Calculated properties

Q: What does r2SCAN+rVV10 on rescaled r2SCAN geometries give for Br at a vacancy trap on the Ti sublattice of hexagonal Ti$_{5}$Si$_{3}$ (P6$_{3}$/mcm) (minimum-energy V_Ti site, Br neighbors: 5 Ti + 3 Si, incl. E$_{f}$(V_Ti), μ_Br from Br$_{2}$(g), μ_Ti from elemental Ti) (remark: not checked against measurements)?
A: The solution energy (without zero-point energy) is 2.14 eV and the solution energy (with zero-point energy from r2SCAN) is 2.17 eV.

Q: What does r2SCAN + one-dimensional multiphonon theory with HSE06 coupling give for Cu on Si's site in zinc-blende SiGe (F-43m) (an ordered alloy, net spin 0 μB at charge -1 and 1 μB at charge -2) (remark: the spin is unsure; other routes probably dominate; such values missed their lab check badly, and real capture can be far faster)?
A: The direct multiphonon capture cross-section at 300 K (electron capture at charge -1) is 8.4e-18 cm².

Task: estimate the hybrid DFT (HSE06) result for B on Si's site next to N on O's site in Si2N2O (Cmc21) (charge 0, spin 1, about C1 symmetry, nucleus: N with 1 B at 1.56 Å and 2 Si at 1.72 Å, 2.47 Å from the atom with the most spin).
Answer: isotropic ¹⁴N hyperfine coupling a 6.27 MHz, axial ¹⁴N hyperfine coupling b (A∥ = a + 2b) 2.43 MHz, quadrupole coupling eQVzz/h of ¹⁴N -2.16 MHz, field-gradient asymmetry η 0.30, net spin on the atom (in its Voronoi cell) 0.086 electrons and net s spin on the atom (in its PAW sphere) 0.006 electrons

Q: What does rev-vdW-DF2 give for CH$_{3}$CH$_{2}$I* → CH$_{2}$CH$_{2}$I* + H* on Mo(110) precovered with 5.3 I/nm² (1.12 nm² of surface per periodic cell) (remark: the barrier may be too high, as the path starts above the reactants' lowest state; the saddle is mainly another motion than the bond's breaking; further bonds break past the saddle)?
A: The C-H distance in the transition state (breaking bond) is 1.17 Å, the magnitude of the transition state's imaginary frequency (rigid slab) is 66 cm-1, the net Bader charge on the adsorbate in the transition state is -0.34 e and the zero-point correction to the forward barrier is -0.12 eV.